First-principles data

PBEsol predicts that Li substituting for Zn in Ag2ZnI4 (Pmn21) (1 in 4) has a computed widest gap in the density of states around E_F of 2.030 eV and a computed HOMO-LUMO energy gap ΔE_HL of 0.000 eV.
HSE06 predicts that the neutral manganese self-interstitial (Mn_{i}) in RaMnTeO6 (P312) (27-atom simulation cell) has a computed widest gap in the density of states around E_F of 1.711 eV, a computed HOMO-LUMO energy gap ΔE_HL of 0.000 eV, a total spin moment m_s of the cell of 16 μB and a highest spin magnetic moment among all atomic sites of 4.466 μB.